Calculated properties

According to PET-OMat-S (machine-learned potential), WTiO$_{5}$ (space group No. 31) has a softest optical mode frequency at q = 0 (negative if unstable) of 29.87 1/cm. According to DFT (PBEsol), CdCoO2 (space group R-3m) has a softest optical mode frequency at q = 0 (negative if unstable) of 122.1 1/cm. At the DFT (PBEsol) level, ordered Hg$_{0.5}$Zn$_{0.5}$S (space group No. 156) shows a softest optical mode frequency at q = 0 (negative if unstable) of 40.95 1/cm. According to PET-OMAD-S (machine-learned potential), HgCd$_{2}$SSe$_{2}$ (space group No. 44) has a softest optical mode frequency at q = 0 (negative if unstable) of 27.12 1/cm. At the PBE+D3(BJ) level, MgZnCl4 (space group C2/m) shows a softest optical mode frequency at q = 0 (negative if unstable) of 93.51 1/cm and a mean high-frequency relative permittivity of 3.198. According to PET-OMAD-S+D3(BJ) (machine-learned potential), BiSb$_{5}$Se$_{3}$Te$_{6}$ (space group No. 8) has a softest optical mode frequency at q = 0 (negative if unstable) of 34.61 1/cm. According to DFT (PBE), PtMgO$_{2}$ (space group No. 166) has a softest optical mode frequency at q = 0 (negative if unstable) of 205.3 1/cm. According to PET-OMat-S (machine-learned potential), Ta$_{3}$GeSi$_{5}$ (space group No. 5) has a softest optical mode frequency at q = 0 (negative if unstable) of 102.0 1/cm. According to DFT (PBE), Ga4AlAs5 (space group Cm) has a softest optical mode frequency at q = 0 (negative if unstable) of 67.78 1/cm. At the SevenNet-l3i5 (machine-learned potential) level, CoMnBaAs$_{2}$ (space group No. 119) shows a softest optical mode frequency at q = 0 (negative if unstable) of 67.67 1/cm. At the SevenNet-l3i5 (machine-learned potential) level, Ti$_{2}$PBr (space group No. 187) (remark: doubtful: it relaxed to a cell whose proportions differ from the given one's by over 8%) shows a softest optical mode frequency at q = 0 (negative if unstable) of 188.8 1/cm. According to PET-OMat-S (machine-learned potential), Al5PAs4 (space group R3m) has a softest optical mode frequency at q = 0 (negative if unstable) of 53.01 1/cm. At the SevenNet-0 (machine-learned potential) level, TiTaW2 (space group Cmm2) shows a softest optical mode frequency at q = 0 (negative if unstable) of 45.98 1/cm. According to EAM (force field), Al$_{3}$Cu$_{4}$ (space group No. 12) has a softest optical mode frequency at q = 0 (negative if unstable) of 108.8 1/cm. At the PET-MAD-S 1.6 (machine-learned potential) level, Ag2CuSn (space group P21/m) shows a softest optical mode frequency at q = 0 (negative if unstable) of 62.15 1/cm. According to SevenNet-0 (machine-learned potential), ordered Cd$_{0.25}$Zn$_{0.75}$O (space group No. 8) has a softest optical mode frequency at q = 0 (negative if unstable) of 67.31 1/cm. At the PET-MAD-S 1.6+D3(BJ) (machine-learned potential) level, Zn3SSeTe (space group Cm, no. 8) shows a softest optical mode frequency at q = 0 (negative if unstable) of 65.21 1/cm. According to rev-vdW-DF2, TaSnS2Se2 (space group Pm) has a softest optical mode frequency at q = 0 (negative if unstable) of 47.70 1/cm. At the DFT (PBEsol) level, AgAu$_{2}$Pt$_{3}$ (space group No. 38) shows a softest optical mode frequency at q = 0 (negative if unstable) of 41.90 1/cm. At the DFT (PBEsol) level, Zn$_{2}$PdPt (space group No. 47) shows a softest optical mode frequency at q = 0 (negative if unstable) of 97.20 1/cm. According to DFT (PBE), ordered W$_{0.5}$Mo$_{0.5}$N (space group No. 156) has a softest optical mode frequency at q = 0 (negative if unstable) of 94.99 1/cm. According to SevenNet-l3i5 (machine-learned potential), ordered Mg$_{0.2}$Cd$_{0.4}$Zn$_{0.4}$Te (space group No. 44) has a softest optical mode frequency at q = 0 (negative if unstable) of 30.87 1/cm. At the DFT (PBE) level, VCoSi (space group F-43m) shows a softest optical mode frequency at q = 0 (negative if unstable) of 295.0 1/cm. At the PBE+D3(BJ) level, Sb2SSeTe (space group R3m) shows a softest optical mode frequency at q = 0 (negative if unstable) of 57.56 1/cm. At the SevenNet-0+D3(BJ) (machine-learned potential) level, NaLaOSe (space group R3m) shows a softest optical mode frequency at q = 0 (negative if unstable) of 107.9 1/cm. At the MACE-MPA-0 (machine-learned potential) level, CrMo3C2N2 (space group P-3m1) shows a softest optical mode frequency at q = 0 (negative if unstable) of 93.58 1/cm. According to DFT (PBEsol), AlGa$_{2}$PAs$_{2}$ (space group No. 44) has a softest optical mode frequency at q = 0 (negative if unstable) of 75.56 1/cm. At the PET-OMat-S (machine-learned potential) level, SnSi$_{2}$Ge$_{3}$ (space group No. 8) shows a softest optical mode frequency at q = 0 (negative if unstable) of 67.52 1/cm. According to DFT (PBEsol), ordered Cd$_{0.2}$Hg$_{0.2}$Zn$_{0.6}$S (space group No. 160) has a softest optical mode frequency at q = 0 (negative if unstable) of 24.83 1/cm. According to DFT (PBEsol), Pb2SSe (space group Pmn21) has a softest optical mode frequency at q = 0 (negative if unstable) of 20.72 1/cm. At the DFT (PBE) level, MoCrN$_{2}$ (space group No. 194) (remark: doubtful) shows a softest optical mode frequency at q = 0 (negative if unstable) of 109.4 1/cm. At the rigid-ion Morse (force field) level, Mg4ZnO5 (space group C2/m) shows a softest optical mode frequency at q = 0 (negative if unstable) of 162.2 1/cm.